Computed values

According to r2SCAN-D4//ωB97X-D3(BJ), the dissociative attachment of a free electron to SiOFBr (gas phase, products SiOBr⁻ and F) (remark: not checked against measurements) has a thermochemical threshold E_th(0 K) of 2.90 eV.
According to PBE0-D3(BJ)//ωB97X-D3(BJ), the gas-phase dissociative electron attachment e⁻ + GeCl3(acac) → GeCl3 + acac⁻ (acac: acetylacetonato) (remark: not checked against measurements) has a thermochemical threshold E_th(0 K) of 0.18 eV.
According to CCSD(T)//ωB97X-D3(BJ), the dissociation of an isolated ZnI₂ molecule into ZnI and I⁻ upon capture of a free electron (remark: not checked against measurements) has a thermochemical threshold E_th(0 K) of 0.28 eV.
At the CCSD(T)//ωB97X-D3(BJ) level, the dissociative attachment of a free electron to GeCl₄ (gas phase, products GeCl₃⁻ and Cl) (remark: not checked against measurements) shows a thermochemical threshold E_th(0 K) of -0.01 eV.